DFT results

rutile O₂Sn [No. 136], niobium at the tin position complexed with a tin monovacancy, charge -2, spin 1/2, about C1 symmetry, nucleus: Sn with 6 O at 2.06 to 2.07 Å, 3.56 Å from the atom with the most spin | hybrid DFT (HSE06) (remark: the isotropic part lacks core polarization) | smallest-magnitude principal value of the ¹¹⁹Sn hyperfine tensor: 21.0 MHz | ¹¹⁹Sn hyperfine A-tensor eigenvalue with the second-largest absolute value: 23.0 MHz | principal ¹¹⁹Sn hyperfine coupling constant of largest magnitude: 24.2 MHz